With PET-OMat-S (machine-learned potential), we obtain for the (110) face of B3 AlSb (13.2 Å slab) a surface energy per unit area of 0.55 J m⁻².
With DFT (PBEsol), we obtain for the (11$\bar{2}$0) face of Hf1 O1 Te1 (P3m1) (8.8 Å slab) an average nearest-neighbor distance ⟨d$_{NN}$⟩ of 2.231 angstrom, an extent of the slab's atomic coordinates along the surface normal of 9.082 angstrom and a minimum nearest-neighbour distance of 1.917 angstrom.
With PET-OMat-S (machine-learned potential), we obtain for In1 Ni4 Sb1 (P$\bar{6}$m2) an average volume per atom of 14.0 Å3/atom.
Calculations on the (100) face of Nb1 Si4 W1 (C2/m) (16.1 Å slab) with rSCAN yield a work function of 4.41 eV.
With vdW-DF-cx, we obtain for the (10$\bar{1}$0) face of Ga1 In1 S3 (R32) (7.4 Å slab) (remark: doubtful: it includes the strain energy of another functional's geometry) a surface energy per unit area of 0.25 J m⁻².
Calculations on a (110) film of Li2AgCd (about 9 Å thick) with r2SCAN meta-GGA yield a density of states within about 0.2 eV of the Fermi energy of 0.508 states/eV per atom.
With DFT-LDA, we obtain for a neutral lithium vacancy (3-fold site) in Ce1 Li8 O6 (R$\bar{3}$) (30 atoms per supercell) a net μ$_{spin}$ per cell of 0.911 Bohr magnetons and a largest single-site spin moment (m$_{max}$) of 0.072 Bohr magnetons.
With rigid-ion Morse (force field), we obtain for Ge1 O6 Sn1 Zn2 (C2/m) a bulk elastic modulus of 155 GPa.
Calculations on the (010) surface of SnGeO4 (Cmmm) (9.8 Å film) with DFT-LDA yield a calculated band gap E$_g$ of 0.89 eV.
Calculations on Cu2 In1 O4 Sc1 (P$\bar{3}$m1) with HSE06 hybrid DFT yield a calculated band gap E$_g$ of 2.25 eV.
With HSE06 hybrid DFT, we obtain for As4 In6 P1 Sb1 (Cm) a calculated band gap E$_g$ of 0.46 eV.
With DFT (PBE), we obtain for the (100) surface of Sc5AlN6 (C2/m) (6.6 Å film) an ionisation energy of 3.27 eV.
With DFT (PBE), we obtain for C3 Hf1 Ta2 (P$\bar{3}$m1) a density of states within about 0.4 eV of the Fermi energy of 0.275 states/eV per atom.
Calculations on the (110) surface of CsI (Fm-3m) (8.3 Å film) with DFT (PBE) yield an E$_{vac}$ − E$_{CBM}$ of 1.76 eV. As measured, CsI (Pm-3m) has an electron affinity of 0.1 eV.
With LDA+U, we obtain for a two-dimensional structure of Ge1 O3 Ti1 (R$\bar{3}$) (1-layer) an ionisation energy of 5.91 eV.
Calculations on the (11$\bar{2}$0) face of Li1 Sc1 Te2 (R3m) (9.2 Å slab) with DFT (PBEsol) yield an average nearest-neighbor distance ⟨d$_{NN}$⟩ of 2.756 angstrom, an extent of the slab's atomic coordinates along the surface normal of 6.644 angstrom and a minimum nearest-neighbour distance of 2.702 angstrom.
Calculations on a neutral Sb-on-P antisite in Al2PSb (P3m1) (36-atom cell) with r2SCAN meta-GGA yield an average nearest-neighbor outward relaxation at the defect site of 0.201 angstrom and a largest host-atom relaxation distance of 0.218 angstrom.
Calculations on α-TiO with DFT (PBEsol) yield a density of states within about 0.2 eV of the Fermi energy of 0.392 states/eV per atom.
With vdW-DF-C09, we obtain for the (11$\bar{2}$0) face of Hf1 N2 Zr1 (P$\bar{6}$m2) (9.4 Å slab) a work function of 3.32 eV.
With DFT (PBEsol), we obtain for Cd1 Mg1 O4 Zn2 (Pm) a bulk elastic modulus of 126 GPa.
Calculations on the (110) surface of rutile SnO2 (P42/mnm) (13.5 Å film) with PET-OMAD-S+D3(BJ) (machine-learned potential) yield a surface energy per unit area of 1.48 J m⁻².
With r2SCAN meta-GGA, we obtain for Cd1 Mg1 S1 Se1 (Cm) an ε$_∞$ (isotropic average) of 4.842 and a long-wavelength refractive index n$_∞$ averaged over polarisation directions of 2.200.
With PET-OMAD-S (machine-learned potential), we obtain for neutral nitrogen at an interstitial site in orthorhombic W$_2$C (tungsten-rich, 24 atoms/cell) a ΔE$_f$ of 0.74 eV.
Calculations on CsRbPb2Cl3IBr2 (Pmm2) with r2SCAN meta-GGA (remark: doubtful: the cell and its end members may not have kept one structure) yield an energy relative to the composition-weighted average of Cs$_2$Pb$_2$Cl$_3$IBr$_2$ and Rb$_2$Pb$_2$Cl$_3$IBr$_2$ in their Pmm2 forms of 0.811 meV per atom.